Task: estimate the optB88-vdW//rev-vdW-DF2 result for the elementary step cyclo[CCCH<sub>2</sub>CH<sub>2</sub>CHCHCH<sub>2</sub>CH<sub>2</sub>]* + O* -> cyclo[CCCH<sub>2</sub>CH<sub>2</sub>CHCHCH<sub>2</sub>CH]* + OH* on the Ru(0001) surface (remark: not checked against measurements).
Answer: reaction energy at infinite separation of the adsorbed species 0.49 eV

Q: What does rev-vdW-DF2//r²SCAN+rVV10 give for the reaction O-H* + O-W(NtBu)2(NMe2)* → (O)2W(NtBu)2* + HNMe2 (later ligand exchange; following O-H* + W(NtBu)2(NMe2)2 → O-W(NtBu)2(NMe2)* + HNMe2; the grafted W is bonded to one O of the surface) on amorphous SiO<sub>2</sub> surface with an OH density of 4.1 nm⁻² (slab model with a 1.45 nm² lateral cell) (remark: not checked against measurements; may be largely strain; one patch of a glass that a learned potential made)?
A: The ΔE to the non-interacting products (reaction energy) is 0.72 eV, the reaction energy with products still adsorbed is 0.01 eV and the energy of desorption of the gaseous product is 0.71 eV.

Task: estimate the rev-vdW-DF2 result for OH_ads → H_ads + O_ads on TiN(100), N/Ti-terminated (remark: not checked against measurements).
Answer: reaction energy at infinite separation of the adsorbed species 0.56 eV

Task: estimate the optB88-vdW//r²SCAN+rVV10 result for the reaction O-H* + Mo(cht)(CO)3 → O-Mo(CO)3(cht·H)* (Mo(cht)(CO)3 = tricarbonyl(cycloheptatriene)molybdenum) on amorphous Al<sub>2</sub>O<sub>3</sub> surface with an OH density of 7.2 nm⁻² (1.11 nm² of surface per supercell) (remark: not checked against measurements; includes a surface proton's move; one patch of a glass that a learned potential made; the slab has a lower form).
Answer: ΔE, separated reactants → adsorbed products, annealed surface -0.59 eV

Task: estimate the rev-vdW-DF2 result for the loss of one H atom from adsorbed CH<sub>3</sub>NH to the Si/Ti-terminated Ti<sub>5</sub>Si<sub>3</sub>(0001) surface, leaving CH<sub>3</sub>N* and H* (remark: not checked against measurements; the program warned about an electronic state).
Answer: reaction energy at infinite separation of the adsorbed species -1.90 eV

Q: What does optB88-vdW//rev-vdW-DF2 give for the reaction Rh(acac)3* → Rh(acac)2* + acac* on Rh(111) (acac: acetylacetonate) (remark: this method puts whole depositions too far uphill)?
A: The reaction energy at infinite separation of the adsorbed species is -1.12 eV.

Q: What does r²SCAN+rVV10//rev-vdW-DF2 give for the reaction MoO(acac)2(OH)* → MoO2(acac)2* + H* on Mo(321) (acac: acetylacetonate) (remark: this method puts whole depositions too far uphill)?
A: The reaction energy at infinite separation of the adsorbed species is 0.12 eV.

Q: What does rev-vdW-DF2 give for the reaction AlCpCl* → AlCl* + (Cp)* on Al/Co-terminated CoAl(110) (remark: this method puts whole depositions too far uphill)?
A: The reaction energy at infinite separation of the adsorbed species is 0.20 eV.

Task: estimate the RPBE//rev-vdW-DF2 result for the reaction of adsorbed H<sub>2</sub> with adsorbed Cl to form adsorbed HCl and adsorbed H on copper (111) (remark: not checked against measurements).
Answer: reaction energy at infinite separation of the adsorbed species 0.57 eV

Q: What does HSE06-D3(BJ)//r²SCAN+rVV10 give for the reaction BCl3 → BCl2* + Cl* (opening one of the surface's Si-Si bonds) on Si(100)-(2×1) with two Cl per dimer, one on each dimer atom (1.18 nm² of surface per supercell) (remark: not checked against measurements)?
A: The reaction energy with the products still adsorbed, referenced to the separated reactants is 1.65 eV.

Task: estimate the r²SCAN+rVV10//rev-vdW-DF2 result for the transfer of CH<sub>3</sub>CH(CH<sub>2</sub>)CH<sub>3</sub> from adsorbed Al(CH<sub>3</sub>CH(CH<sub>2</sub>)CH<sub>3</sub>)I to the Al-terminated Al<sub>3</sub>Ti(110) surface leaving adsorbed AlI (remark: this method puts whole depositions too far uphill).
Answer: reaction energy at infinite separation of the adsorbed species 0.55 eV

Task: estimate the rev-vdW-DF2 result for hydrogen loss from adsorbed CH<sub>3</sub>OH (CH<sub>3</sub>OH* → CH<sub>3</sub>O* + H*) on the Ni/Si-terminated NiSi(010) slab with bulk axes b < a < c (remark: not checked against measurements).
Answer: reaction energy at infinite separation of the adsorbed species -0.94 eV